Calculated properties

Crystal, Space group, Case, Functional, Remark, Result, observed
elpasolite BiAgCs₂Cl₆, -, -0.75% biaxial strain in the (001) plane, GLLB-SC, -, directional harmonic mean hole mass ⟨1/m_h*⟩⁻¹ 0.493 m₀, -
hexagonal Bi₂NiPdLa₂, "P-6m2, hexagonal", -, PET-OMat-S (machine-learned potential), -, stiffness matrix element C44 30.91 GPa; Hill-averaged Poisson ratio 0.355; longitudinal sound speed in the polycrystalline material 3.277 km s⁻¹; polycrystalline shear wave velocity 1.552 km s⁻¹; Θ_D (elastic) 175.2 K, -
orthorhombic Ga₃Co₄Cr, "Pmmm, orthorhombic", -, PBEsol, -, electronic DOS in a window of about ±0.2 eV centered on the Fermi energy 0.834 states/eV per atom; spin polarization near the Fermi level 67.61 %; largest local spin magnetic moment μ_spin 1.690 Bohr magnetons, -
tetragonal Al₂PtRh₂IrMn₂, "I-4, tetragonal", -, LDA, doubtful: it includes the strain energy of another functional's geometry, energy relative to the P-4m2 ordering with 100% unlike pairs 11.01 meV atom⁻¹, -
monoclinic MnFe₃, "P2/m, monoclinic", -, PET-OMat-S (machine-learned potential), -, shear modulus (VRH average) 81.01 GPa; modulus of elasticity (Hill average) 210.0 GPa; Hill-averaged Poisson ratio 0.296; longitudinal sound speed in the polycrystalline material 5.819 km s⁻¹; polycrystalline shear wave velocity 3.132 km s⁻¹; Θ_D (elastic) 465.5 K, -
rhombohedral TaS₂, "R-3m, rhombohedral", -, r²SCAN+D3(BJ), -, lattice parameter a 3.364 Å; lattice parameter c 35.91 Å; density ρ 6.938 g/cc; average nearest-neighbor distance ⟨d_NN⟩ 2.465 Å; minimum nearest-neighbour distance for Ta 2.465 Å, "a = 3.32 Å (γ, C19 type, X-ray diffraction); TaS2 (hexagonal, P63/mmc): density = 6.86 g/cm³"
TaNbTi4Mo2, P-4m2, -, PBEsol, -, E_f -0.03 eV/atom, -
tetragonal RhV₇, "I4/mmm, tetragonal", -1% biaxial strain in the (001) plane, r2SCAN, -, relative change in the (001) interplanar spacing 0.919 %, -